First-principles data

InF3 (R-3c)
functional: r2SCAN+rVV10
splitting between the top two valence bands at the VBM: 0.00 eV
minimum splitting between the top two valence bands near the VBM: 0.00 eV
splitting between the spin-up and spin-down conduction band minima: 0.00 eV
depth of the highest opposite-spin valence state below the valence band maximum: 0.00 eV

AlVO4 (R32)
functional: r2SCAN+rVV10
splitting between the top two valence bands at the VBM: 0.08 eV
minimum energy separation to the next conduction band for states near the CBM: 0.00 eV
minimum splitting between the top two valence bands near the VBM: 0.00 eV